Task: estimate the SevenNet-l3i5 (machine-learned potential) result for hexagonal Pt2Cu3Al3 [P-6m2, #187] (remark: without LO-TO splitting).
Answer: highest-frequency Γ mode without LO–TO splitting 364 cm⁻¹

Experiment gives TiO2 (I41/amd) a formation enthalpy of -939.7 kJ/mol (anatase, 298 K).
Q: What does DFT-PBEsol give for anatase TiO2 [I41/amd]?
A: The enthalpy of formation is -3.12 eV atom⁻¹.